DFT results

* amorphous Ga-Zn oxide (Ga:Zn = 5:1), Ga atom (neighbours O at 1.83, 1.84, 1.86 and 1.87 Å; nearest metal Ga at 2.88 Å; 2.1 Å from the defect) at an O vacancy (charge +2; the missing O was bonded to 4 Ga; nearest metals Ga at 2.0 Å, Ga at 2.1 Å, Ga at 2.3 Å, Ga at 2.4 Å and Ga at 3.6 Å): HSE06 on r²SCAN geometries (remark: such values missed their lab check; a learned potential made the glass) quadrupole coupling C_Q of ⁷¹Ga 15.9 MHz, field-gradient asymmetry η 0.73
* amorphous Ga2O3, Ga atom (with a share of the trapped electrons; neighbours O at 1.87, 1.94 and 1.98 Å; nearest metal Ga at 2.43 Å; 1.41 Å from the defect) at an O vacancy (charge 0; the missing O was bonded to 3 Ga; nearest metals Ga at 1.4 Å, Ga at 1.6 Å, Ga at 2.3 Å, Ga at 3.1 Å and Ga at 3.6 Å): r2SCAN (remark: such values missed their lab check; a learned potential made the glass; the sign means little, as η is near 1) quadrupole coupling C_Q of ⁷¹Ga 18.1 MHz, field-gradient asymmetry η 0.93
* a-Ga-Zn-O (cation ratio Ga:Zn = 2:1), Ga atom (bonded to 5 O; 3.87 Å from the defect) at an O vacancy holding one H (charge -1; as H on metal; the missing O was bonded to 2 Ga and 1 Zn; nearest metals Ga at 1.6 Å, Zn at 1.8 Å, Ga at 3.1 Å, Zn at 3.4 Å and Ga at 3.5 Å): r2SCAN (remark: such values missed their lab check; a learned potential made the glass; metals trap two of the electrons) quadrupole coupling C_Q of ⁷¹Ga -13.2 MHz, field-gradient asymmetry η 0.30
* amorphous In-Ga oxide (In:Ga = 1:1), Ga atom (bonded to 5 O; 3.14 Å from the defect) at an O vacancy (charge +2; the missing O was bonded to 3 In and 1 Ga; nearest metals In at 2.4 Å, In at 2.4 Å, Ga at 2.5 Å, In at 2.6 Å and Ga at 3.1 Å): LAK on r²SCAN geometries (remark: such values missed their lab check; a learned potential made the glass; includes a lasting rearrangement of the glass) quadrupole coupling C_Q of ⁷¹Ga -14.5 MHz
* amorphous In-Ga oxide (In:Ga = 1:5), Ga atom (bonded to 4 O; 2.30 Å from the defect) at interstitial H (charge -1; as H on metal; nearest metals In at 1.7 Å, Ga at 2.3 Å, Ga at 2.7 Å, Ga at 2.9 Å and Ga at 3.0 Å): HSE06 on r²SCAN geometries (remark: such values missed their lab check; a learned potential made the glass; usually not the lowest form at this charge; includes a lasting rearrangement of the glass; the sign means little, as η is near 1) quadrupole coupling C_Q of ⁷¹Ga 23.4 MHz
* amorphous In-Ga-Zn oxide (In:Ga:Zn = 1:4:1), Ga atom (bonded to 5 O; 3.65 Å from the defect) at interstitial H (charge -1; as a hydroxyl; nearest metals Ga at 2.4 Å, Ga at 2.5 Å, In at 2.5 Å, Ga at 3.3 Å and Ga at 3.5 Å): HSE06 on r²SCAN geometries (remark: such values missed their lab check; a learned potential made the glass; the structure isn't a minimum in HSE06; metals trap two of the electrons, and in HSE06 such forms are almost never as stable as charge +1; includes a lasting rearrangement of the glass) quadrupole coupling C_Q of ⁷¹Ga 15.1 MHz
* amorphous In-Ga oxide (In:Ga = 1:2), Ga atom (bonded to 4 O at 1.83 to 1.88 Å) (the higher in coupling of 2 such), defect-free, quenched sample 5: r2SCAN (remark: such values missed their lab check; a learned potential made the glass) quadrupole coupling C_Q of ⁷¹Ga 11.1 MHz, field-gradient asymmetry η 0.36
* amorphous multicomponent oxide with In, Ga and Zn cations in a mole ratio of 3:2:1, Ga atom (neighbours O at 1.83, 1.84, 2.06 and 2.30 Å; H at 1.59 Å; nearest metal Zn at 3.00 Å; 1.59 Å from the defect) at an O vacancy holding one H (charge -1; as H on metal; the missing O was bonded to 2 In and 2 Ga; nearest metals Ga at 1.6 Å, In at 2.1 Å, Ga at 2.2 Å, In at 2.8 Å and Zn at 3.4 Å): r2SCAN (remark: such values missed their lab check; a learned potential made the glass; it may ionize in a larger cell; metals trap two of the electrons, and in HSE06 such forms are almost never as stable as charge +1) quadrupole coupling C_Q of ⁷¹Ga 32.1 MHz, field-gradient asymmetry η 0.52
* a-In-Ga-O (cation ratio In:Ga = 2:1), Ga atom (bonded to 4 O at 1.82 to 1.94 Å) (the higher in coupling of 2 such), defect-free quenched configuration #5: HSE06 on r²SCAN geometries (remark: such values missed their lab check; a learned potential made the glass) quadrupole coupling C_Q of ⁷¹Ga 27.9 MHz
* amorphous multicomponent oxide with In, Ga and Zn cations in a mole ratio of 2:3:1, Ga atom (bonded to 4 O; 3.16 Å from the defect) at interstitial H (charge +1; as a hydroxyl; nearest metals Ga at 2.5 Å, In at 2.6 Å, Ga at 2.7 Å, In at 2.9 Å and Ga at 2.9 Å): LAK on r²SCAN geometries (remark: such values missed their lab check; a learned potential made the glass) quadrupole coupling C_Q of ⁷¹Ga 20.0 MHz
* amorphous In-Ga-Zn oxide (In:Ga:Zn = 3:1:1), Ga atom (bonded to 4 O; 3.40 Å from the defect) at an O vacancy holding two H (charge 0; as two H on metals; the missing O was bonded to 2 In and 1 Ga; nearest metals In at 1.8 Å, Ga at 2.0 Å, In at 2.9 Å, Zn at 3.1 Å and In at 3.3 Å): r2SCAN (remark: such values missed their lab check; a learned potential made the glass; includes a lasting rearrangement of the glass) quadrupole coupling C_Q of ⁷¹Ga -17.0 MHz, field-gradient asymmetry η 0.56
* amorphous Ga-Zn oxide (Ga:Zn = 1:1), Ga atom (with a share of the trapped electrons; neighbours O at 1.81, 1.86 and 1.88 Å; nearest metal Zn at 2.60 Å; 1.24 Å from the defect) at an O vacancy (charge 0; the missing O was bonded to 2 Ga and 1 Zn; nearest metals Ga at 1.2 Å, Ga at 1.6 Å, Zn at 2.1 Å, Zn at 2.8 Å and Ga at 3.2 Å): HSE06 on r²SCAN geometries (remark: such values missed their lab check; a learned potential made the glass; the sign means little, as η is near 1) quadrupole coupling C_Q of ⁷¹Ga -12.4 MHz, field-gradient asymmetry η 0.92
* amorphous multicomponent oxide with In, Ga and Zn cations in a mole ratio of 2:1:3, Ga atom (bonded to 4 O; 3.20 Å from the defect) at an O vacancy holding one H (charge +1; as H on metal; the missing O was bonded to 1 In, 1 Ga and 1 Zn; nearest metals Zn at 1.9 Å, In at 2.2 Å, In at 3.0 Å, Zn at 3.1 Å and Zn at 3.1 Å): HSE06 on r²SCAN geometries (remark: such values missed their lab check; a learned potential made the glass; includes a lasting rearrangement of the glass) quadrupole coupling C_Q of ⁷¹Ga 14.5 MHz
* amorphous multicomponent oxide with In, Ga and Zn cations in a mole ratio of 1:2:1, Ga atom (bonded to 4 O; 3.66 Å from the defect) at an O vacancy holding one H (charge +1; as H on metal; the missing O was bonded to 1 In and 2 Ga; nearest metals Ga at 1.6 Å, Ga at 2.8 Å, In at 2.8 Å, In at 2.9 Å and Zn at 3.2 Å): HSE06 on r²SCAN geometries (remark: such values missed their lab check; a learned potential made the glass) quadrupole coupling C_Q of ⁷¹Ga 15.4 MHz